First-principles data

r2SCAN+rVV10 gives SnRb₂I₂Br₄ [I4/m] a K/μ of 2.51, a longitudinal sound velocity of 2.26 km s⁻¹, a transverse sound velocity of 1.15 km s⁻¹, an average speed of sound of 1.29 km s⁻¹, a θD of 116 K and a minimum lattice thermal conductivity of 0.23 W m⁻¹ K⁻¹.